DFT results

formula	space group	system	theory	remark	formation energy with Fermi level at valence band top (charge +3) [eV]	formation energy with Fermi level at valence band top (charge +2) [eV]	formation energy with Fermi level at valence band top (charge +1) [eV]
cubic O3SrTi	Pm-3m	interstitial gold atom, optimal growth conditions for doping, Au at 0 eV on a chemical-potential scale where the pure element is 0	r2SCAN with HSE06 band edges	a lower state may be missing; not checked against measurements	-0.05	2.10	3.95